Computed values

Calculations on H at an interstitial site in low-density amorphous InGaZnO4, ρ = 4.75 g cm⁻³ (N = 168 atoms, sample 3) with r2SCAN + transition-state theory (remark: a learned potential made the glass; the activation energy is too high, to judge by measurements) yield a trap-limited defect diffusivity at 100 °C as log10(D in cm²/s), EF at the CBM, trapping in charge state -1 of -22.0, a trap-limited defect diffusivity at 200 °C as log10(D in cm²/s), EF at the CBM, trapping in charge state -1 of -17.7, a trap-limited defect diffusivity at 300 °C as log10(D in cm²/s), EF at the CBM, trapping in charge state -1 of -14.9 and a trap-limited defect diffusivity at 400 °C as log10(D in cm²/s), EF at the CBM, trapping in charge state -1 of -12.8. Calculations on F on O's site next to a vacancy of O in cubic Sc2O3 in Ia-3 (in its lowest form at each charge) with r2SCAN (remark: the supercell may bias an open shell's anisotropy; not checked against measurements) yield a minimum dE_f/dε over defect orientations for biaxial tensile strain in the (001) plane, charge state 0 of -58 meV/%, a maximum dE_f/dε over defect orientations for biaxial tensile strain in the (001) plane, charge state 0 of 3 meV/%, a strain sensitivity of the defect formation energy under [110] uniaxial tensile stress, signed minimum over orientations (q = 0) of -32 meV/% and a strain derivative of the defect formation energy for uniaxial stress along [110] (tensile strain positive), charge state 0, maximum over defect orientations of 14 meV/%. With LC-ωPBE-D3(BJ)/SMD//B3LYP-D4, we obtain for HF2⁻-mediated Si–O bond breaking with NH4⁺ participation in the SiO2 model compound Si(OSiH3)2F-OSiH3 in water (reactants plus 3 explicit H2O, preformed etchant complex conc. 1 M, associative mechanism) (remark: this method missed its lab check) a Gibbs energy of activation at 25 °C taken as the largest increase from the reactants or any preceding minimum of 58.7 kJ/mol and a lg(k/s⁻¹) per bond from Eyring theory at 25 °C and c(preassociated etchant) = 1 mol/L of 2.5. With binary-encounter-Bethe (BEB) theory on Hartree-Fock orbitals with an ωB97M-V threshold, we obtain for gaseous SiH3(NEtMe) (name: (ethylmethylamino)silane) (remark: not checked against measurements) a total electron ionization cross section at 70 eV of 14.4 Å², a total electron ionization cross section at 100 eV of 14.0 Å², a total electron ionization cross section at 200 eV of 10.9 Å², a total electron ionization cross section at 500 eV of 6.34 Å² and a total electron ionization cross section at 1000 eV of 3.82 Å². Calculations on [Cu(C5H5N)(H2O)2]⁺ in aqueous solution (distorted T-shaped, singlet, ligand bound by 1 ring N; ligand, in any protonation state: pyridine) with ωB97M-V/SMD//B3LYP-D4 with no outer waters yield a Cu charge in Knizia's intrinsic atomic orbital scheme of 0.74 e, an intrinsic atomic orbital charge on the pyridine ligand of 0.13 e, an average IAO charge per water ligand of 0.07 e and a highest IAO charge on any H atom of 0.441 e. With transition-state theory on rev-vdW-DF2//r2SCAN+rVV10, we obtain for the reaction [C6H5N]H* + TiCl4 → [C6H5N]TiCl3* + HCl at a full inhibitor layer of aniline (bound by aniline → C6H6N* + ½ H2; 4.5 per nm²), less one molecule per cell, on bare (100) face of TiN (1.78 nm² surface unit cell, gas-phase pressure of 10 Pa) (remark: not checked against measurements; a lower path may exist; from a constrained structure, not a true saddle; the top may be a constrained point on the way into the layer; with estimated vibrations) a log10 of the site-normalized net reaction rate in s⁻¹ at 150 °C, with competing channels neglected of -16.3, a log10 of the site-normalized net reaction rate in s⁻¹ at 250 °C, with competing channels neglected of -10.6 and a log10 of the site-normalized net reaction rate in s⁻¹ at 350 °C, with competing channels neglected of -6.7. Calculations on NiAs-type NbS in P63/mmc (r2SCAN lattice parameters and atomic positions) with HSE06 + Boltzmann transport with a constant mean free path (remark: the same calculation in r2SCAN missed its lab check; the lattice has imaginary phonons at 295 K in one or more functionals) yield a Hall carrier density at 295 K from the absolute value of the average Hall coefficient of 4.11 ×10²² cm⁻³ and a Hall mobility μH at 295 K per nanometer of mean free path of 1.92 cm² V⁻¹ s⁻¹. Calculations on a two-Si-backed N dangling-bond trap near the Si3N4-on-Si(001) interface (1.6 Å into the amorphous Si3N4 from interface 1, total charge +1, reaction: N-H + H in a bond of the channel → bare N + H2) with HISS + transition-state theory with a kT/h prefactor (remark: one path at one site in one model; the atom ends bonded to another, not bare; not checked against measurements) yield a base-10 logarithm of the reverse rate constant (s⁻¹) including zero-point energy at 125 °C of -3.7 and a base-10 logarithm of the reverse rate constant (s⁻¹) including zero-point energy at 400 °C of 3.3. Calculations on Ta on Be's site in wurtzite BeO in P63mc with DD-RSH-CAM (remark: a charge may not be stable) yield a minimum stable charge state of -5 e. With r2SCAN-D4//ωB97X-D3(BJ), we obtain for the gas-phase dissociative electron attachment e⁻ + Hf(SiMe3)Cl3 → HfCl3 + SiMe3⁻ (remark: not checked against measurements) a thermochemical onset at 0 K of 1.84 eV. With transition-state theory on optB88-vdW//r2SCAN+rVV10, we obtain for MoCl5 adsorbed on a full inhibitor layer of 3-hexyne (bound by hexyne → C6H9* + ½ H2; 2.7 per nm²), less one molecule per cell, on bare Cu(111) (1.48 nm² cell, gas at 10 Pa) (remark: not checked against measurements; the inhibitors move aside, over an unknown barrier; with estimated vibrations) a log10 of the fractional coverage of physisorbed or chemisorbed intact molecules in equilibrium with the gas at 400 °C, not counting reactions of 0.0. With LAK on r2SCAN geometries, we obtain for an O atom (neighbours Ga at 1.83 Å (which has 3 O), Ga at 1.86 Å (4 O), Zn at 1.94 Å (4 O); 3.04 Å from the defect) at an O vacancy (charge +1; the missing O was bonded to 3 Ga; nearest metals Ga at 1.9 Å, Ga at 1.9 Å, Ga at 2.1 Å, Ga at 3.5 Å and Ga at 3.6 Å) in amorphous 1:3:2 indium-gallium-zinc oxide (remark: not checked against measurements; a learned potential made the glass; this form is never the stable one in HSE06) an A_iso(¹⁷O) of -61.2 MHz, an oxygen-17 principal hyperfine parameter A of smallest magnitude of -50.9 MHz, an oxygen-17 principal hyperfine parameter A of intermediate magnitude of -50.9 MHz and a principal value of A(¹⁷O) with the largest magnitude of -81.7 MHz.